According to transition-state theory on optB88-vdW//r2SCAN+rVV10, the reaction Ru(C6H6)(chd) → C12H13Ru* + H* (by C-H scission, and then H2O leaves to the gas, taking the surface's OH with it; Ru(C6H6)(chd) = (benzene)(1,3-cyclohexadiene)ruthenium) on OH-covered Cu$_{2}$O(100) (5.6 bridging OH per nm²), a model for native Cu oxide (1.43 nm² supercell, gas pressure 10 Pa) (remark: not checked against measurements) has an Arrhenius activation energy for product desorption into the gas phase at 250 °C of 0.56 eV and a log10[k$_{des}$(product) (s⁻¹)] at 250 °C of 10.2.
At the transition-state theory on r2SCAN+rVV10 level, one CH4 molecule in hydrogenated amorphous silicon nitride (SiN:H) with 20% H (modelled as Si44N62H26) (at one cell's bottleneck, in a ring of 9 Si and 9 N atoms, centred 1.23 Å from the nearest atom of the undisturbed glass, closest contact H to H 1.59 Å) (remark: not checked against measurements; the glass is a bond-switching model; uncertain by an order of magnitude or more; a real film may be far more permeable) shows a log10 permeability coefficient (mol m⁻¹ s⁻¹ Pa⁻¹) for that cell at 25 °C, dilute gas of -73.4, a log10 permeability coefficient (mol m⁻¹ s⁻¹ Pa⁻¹) for that cell at 200 °C, dilute gas of -52.1 and a log10 permeability coefficient (mol m⁻¹ s⁻¹ Pa⁻¹) for that cell at 400 °C, dilute gas of -41.2.
At the r2SCAN+rVV10 level, BF3 adsorbed on a free sheet of graphene (coverage 0.77 per nm², intact) (remark: not checked against measurements) shows an E$_{slab}$+ads − E$_{slab}$ − E$_{ads}$,free of -0.27 eV.
According to HSE06 hybrid DFT, O$_\text{i}$–O$_\text{i}$ in β-Ga$_{2}$O$_{3}$ (C2/m) (charge -1, spin 1/2, about Ci symmetry, nucleus: O with 3 Ga at 1.84 to 1.96 Å, 2.52 Å from the atom with the most spin, mean of 2 alike) (remark: this charge is never the stable one) has a ¹⁷O principal hyperfine coupling constant (smallest in magnitude) of -4.81 MHz, a principal component of A(¹⁷O) with the second-largest magnitude of -5.04 MHz, a ¹⁷O A-tensor eigenvalue of largest magnitude of -14.0 MHz and a core contribution to the ¹⁷O Fermi contact term of 2.00 MHz.
According to HSE06 ΔSCF on r2SCAN geometries, an O atom (neighbours Ga at 1.86 Å (which has 5 O), In at 2.10 Å (5 O), In at 2.10 Å (5 O); 2.57 Å from the defect) at an O vacancy (charge 0; the missing O was bonded to 3 In and 1 Zn; nearest metals In at 1.4 Å, In at 2.0 Å, In at 2.7 Å, Zn at 2.7 Å and Ga at 3.1 Å) in a-InGaZnO$_{4}$ (cooling rate 3 K/ps) (remark: not checked against measurements; a learned potential made the glass; it may ionize in a larger cell) has an O 1s chemical shift in binding energy, referenced to the average of all O sites in the defect-free film of -0.52 eV.
According to collision theory for hard spheres 5 Å across, the homogeneous gas reaction NbI$_{5}$ + SiCl$_{2}$ → Nb(SiCl$_{2}$I)I$_{4}$ (bond insertion) (remark: not checked against measurements; no saddle was found, and the real rate may be far lower; may be far slower at low pressure; a second search found a slower path, over a saddle) has an upper-bound log₁₀[k$_{∞}$(100 °C)/(cm³ molec⁻¹ s⁻¹)] of -9.6, an upper-bound log₁₀[k$_{∞}$(200 °C)/(cm³ molec⁻¹ s⁻¹)] of -9.6, an upper-bound log₁₀[k$_{∞}$(300 °C)/(cm³ molec⁻¹ s⁻¹)] of -9.5 and an upper-bound log₁₀[k$_{∞}$(400 °C)/(cm³ molec⁻¹ s⁻¹)] of -9.5.
At the transition-state theory on PBE0-D3(BJ) level, the gas-phase reaction BMe2(NiPr2) → BMe2(NHiPr) + propene (remark: not checked against measurements) shows a log10 k$_{uni}$ (s⁻¹) in the high-pressure limit at 200 °C of -22.2, a log10 k$_{uni}$ (s⁻¹) in the high-pressure limit at 300 °C of -15.8 and a log10 k$_{uni}$ (s⁻¹) in the high-pressure limit at 400 °C of -11.3.
According to r2SCAN meta-GGA, the (013) twin boundary in monoclinic HfO2 (remark: from thin grains and few k-points, so it can be tenths of an eV off; a lower structure may exist; may depend on the cell's size) has a highest occupied level relative to the bulk valence band maximum of 0.27 eV and a lowest empty level referenced to the bulk CBM of 0.00 eV.
At the r2SCAN+rVV10 level, the reaction Al-N + HCl → Al-Cl + H-N of one molecule with one Al-N bond in amorphous AlN (at one 1.85 Å bond picked for a low transition state, with the attacked Al bonded to 4 N, and the leaving N to 4 Al at angles of 88°, 92° and 113° to the bond, before the molecule comes) (remark: a learned potential made the glass) shows a Bader charge on Al at the site of attack of 2.39 e and a leaving N Bader charge of -2.40 e.
At the r2SCAN meta-GGA level, Tl interstitial in hydrogenated amorphous silicon carbonitride (a-SiCN:H, 39 at.% H) (net charge +3, mean of per-cell minimum-energy sites) (remark: this method missed its lab check; the glass is a bond-switching model) shows a nearest-neighbor distance of Tl of 2.48 Å.
According to r2SCAN+rVV10, the reaction HfCl4 → HfCl3* + Cl* at a full inhibitor layer of butylamine (bound by BuNH2 → C4H10N* + ½ H2; 2.5 per nm²) on clean (0001) surface of ruthenium (slab cell with a surface area of 1.57 nm²) (remark: the inhibitors move aside, over an unknown barrier) has a reacting Hf–Cl bond distance at the saddle point of 3.42 Å, a reacting Hf–Ru bond distance at the saddle point of 2.95 Å and a reacting Cl–Ru bond distance at the saddle point of 2.45 Å.
According to DFT-LDA, polar orthorhombic (Pca21) Hf0.5Zr0.5O2 with Be on 3.12% of the cation sites and compensating vacancies on 1.56% of the O sites ((111) film at -2% biaxial strain, one quasi-random Zr16Hf15BeO63 cell, single domain, axis 1 the long one and 3 along the polarization as counted from fluorite) (remark: not checked against measurements) has a d$_{33}$,eff of a clamped film along the film normal of -2.74 pm/V.
At the r2SCAN-D4/SMD//B3LYP-D4 level, Si–O bond cleavage in SiH$_{2}$(OH)–OSiH$_{3}$ (HSQ cluster model) by HF in aqueous solution (explicit solvation by 3 further H2O, 1 mol dm⁻³ etchant, by an associative mechanism) (remark: this method missed its lab check; in ωB97M-V/SMD it lies below a neighboring minimum, so is no barrier from that side) shows a Gibbs free energy change from the isolated reactants to the second transition state (hydrogen transfer) at 25 °C of 27.6 kJ mol⁻¹ and a Gibbs free energy of TS3 (Si-O bond cleavage) relative to the separated reactants at 25 °C of 32.3 kJ mol⁻¹.
At the r2SCAN with HSE06 band edges level, B on N's site in beta-Si3N4 (P63/m) (on the 2c site with 3 Si neighbours at a mean 1.73 Å) shows a max. stable charge state q of 2 e and a minimum stable charge q$_{min}$ of -2 e.
At the ωB97M-V//ωB97X-D3(BJ) level, the gas-phase dissociation InMe(NHMe) → InMe + NHMe (remark: not checked against measurements) shows a BDE(0 K) of 1.30 eV.
According to rev-vdW-DF2, CH$_{3}$CH$_{2}$OH adsorbed on the Rh (111) facet (remark: this method missed its lab check on binding energies) has an adsorption Gibbs free energy ΔG$_{ads}$(T, p) at T = 200 °C and p = 10 Pa, harmonic approximation of 0.45 eV, an adsorption Gibbs free energy ΔG$_{ads}$(T, p) at T = 300 °C and p = 10 Pa, harmonic approximation of 0.69 eV and an adsorption Gibbs free energy ΔG$_{ads}$(T, p) at T = 400 °C and p = 10 Pa, harmonic approximation of 0.93 eV.
At the BEEF-vdW on rev-vdW-DF2 geometries level, an ordered monolayer of the phosphonic acid C12H11O3P (R-PO(OH)2 → RPO3H* + ½ H2, R = biphenyl-4-yl) on bare Cu(100) (remark: this kind of calculation missed its lab check; at one density or more, a proton has passed between the heads, so the equation gives their average form) shows a surface coverage that minimizes the energy per molecule (out of 3.94, 4.51 and 5.26) of 3.94 molecules/nm².
At the HSE06 ΔSCF on r2SCAN geometries level, Sn$_\text{Si}$–H$_\text{i}$ in Si-I (charge -1, atom: Sn with 4 Si at 2.56 to 2.70 Å, part of the defect) (remark: such values missed their lab check, which had only other elements; one k-point can split like atoms by about 0.3 eV) shows a Sn 3d core-level binding energy shift relative to substitutional Sn on the Si site in charge state 0 of -0.73 eV.
According to ωB97M-V/SMD//B3LYP-D4 with no outer waters, the aqueous equilibrium [Fe(H2O)6]²⁺ + C3H4N2 ⇌ [Fe(C3H4N2)(H2O)5]²⁺ + H2O (ligand, in any protonation state: imidazole) (remark: this method missed its lab check; the method's mean absolute error on like measurements is 8.1 log units) has a log K for binding at 25 °C of 2.8 and a standard Gibbs free energy of reaction at 25 °C of -15.8 kJ mol⁻¹.
According to r2SCAN meta-GGA, Cu at the coincidence interface of Rh(111) with cubic (3C) SiC(111) terminated by Si (one impurity atom per 0.75 nm², near-coincidence match of 4:3 surface cells, in-plane rotation 30°, misfit accommodated by straining SiC 0.7% and 0.7%) (remark: not checked against measurements; an idealized interface, with no sites tried inside the SiC; the conductor would break within itself first; includes a transfer of charge that parted faces wouldn't have) has a surface segregation energy, substitutional solute in bulk Rh to the SiC fracture surface, negative if bound of 0.11 eV.
At the transition-state theory on rev-vdW-DF2//r2SCAN+rVV10 level, the reaction C2H3O2* + H2O → AcOH + OH* at a full inhibitor layer of acetic acid (bound by AcOH + OH* → C2H3O2* + H2O; 3.9 per nm²) on a-Ta$_{2}$O$_{5}$ (4.7 OH/nm²) (1.27 nm² supercell, gas pressure 10 Pa) (remark: r2SCAN+rVV10 missed its lab check on layers' densities and losses; one patch of a glass that a learned potential made; the reference surface relaxed to a lower form; the slab has a lower form) shows an Arrhenius activation energy for product desorption into the gas phase at 250 °C of 1.29 eV, a log10[k$_{des}$(product) (s⁻¹)] at 250 °C of 5.5 and a log10 of the reaction probability at 250 °C of -4.2.
At the rev-vdW-DF2 level, the reaction Ni(EtCp)2* + O* → Ni(cyclo[C(CHCH3)CHCHCHCH])(EtCp)* + OH* on Ni(111) (remark: this method puts whole depositions too far uphill) shows a reaction energy with each species adsorbed separately of -1.54 eV.
According to LAK on r2SCAN geometries, an O atom (neighbours Ga at 1.80 Å (which has 4 O), Zn at 1.87 Å (4 O), Zn at 1.96 Å (3 O); 2.47 Å from the defect) at an O vacancy holding one H (charge +1; as H on metal; the missing O was bonded to 1 In, 1 Ga and 2 Zn; nearest metals In at 2.0 Å, Zn at 2.3 Å, Zn at 2.4 Å, Ga at 2.7 Å and Zn at 3.5 Å) in amorphous InGaZnO_x (In/Ga/Zn molar ratio 1/1/2) (remark: such values missed their lab check; a learned potential made the glass; includes a lasting rearrangement of the glass) has a ¹⁷O quadrupolar coupling constant C_Q of 4.64 MHz and a η$_{Q}$ of 0.44.
At the r2SCAN meta-GGA level, C$_\text{Si}$ in α-quartz SiO$_{2}$ (charge 0, C2 symmetry, local vibrational mode: the 4th highest of 6, in a phonon gap) shows a fraction of the mode's kinetic energy localized on the defect's C atom of 0.30, a kinetic energy distribution (KED) fraction for the more strongly contributing of 2 O atoms located 1.40 Å from the defect C of 0.11, a proportion of the vibrational mode's kinetic energy carried by an O neighbour 1.40 Å away from the C of the defect (lesser share of 2 such neighbours) of 0.11, a kinetic energy distribution (KED) fraction for the more strongly contributing of 2 O atoms located 1.38 Å from the defect C of 0.11, a proportion of the vibrational mode's kinetic energy carried by an O neighbour 1.38 Å away from the C of the defect (lesser share of 2 such neighbours) of 0.11 and a fraction of the mode's kinetic energy on a nearby Si atom (largest contribution among 4 such atoms) of 0.06.